First-principles data

1. EtCOOH adsorbed on bare Ir(111), coverage 0.98 per nm², intact: r2SCAN+rVV10 d_min(O_ads-Ir_surf) 2.13 Å, largest change in d(C–O) from the free to the adsorbed molecule -0.051 Å, largest change in d(O–H) from the free to the adsorbed molecule 0.034 Å